Calculations on a neutral Au antisite on the Zr site (11-fold site) in AuBi2Zr6 (space group P31m) (27 atoms per supercell) with r2SCAN+SOC yield a N(E) within ~0.4 eV of EF of 0.734 states/eV per atom.
Calculations on the (100) surface of In2W3O12 (space group Pbcn) (13.5 Å film) with optB86b-vdW (remark: doubtful: it includes the strain energy of another functional's geometry) yield a surface energy per unit area of 0.43 J/m².
Calculations on the Ga3LaZn(001) surface (space group P2_1/m) (22.8 Å thick) with GGA-PBEsol yield a mean nearest-neighbour (NN) spacing of 2.629 Å, a slab thickness between the outermost nuclei of 21.22 Å and a minimum distance between any two atoms of 2.440 Å.
With HSE06, we obtain for the MoRhTaTi(110) surface (space group F-43m) (4.4 Å thick) a work function of 4.35 eV.
With GGA-PBEsol, we obtain for CuFeSb (space group R3m) an atomic volume of 15.8 Å3/atom.
Calculations on a neutral missing Al atom (14-fold site) in Al2CuNiRu2 (space group P4mm) (24 atoms per supercell) with r²SCAN yield a N(E) within ~0.4 eV of EF of 0.959 states/eV per atom.
With HSE06, we obtain for CuScSe2 (space group P3m1) a computed widest gap in the density of states around EF of 1.586 eV and a computed HOMO-LUMO energy gap ΔEHL of 1.586 eV.
With PET-OMat-S (machine-learned potential), we obtain for the (100) surface of B19 TiAu (space group Pmma) (4.6 Å film) a surface energy per unit area of 1.40 J/m².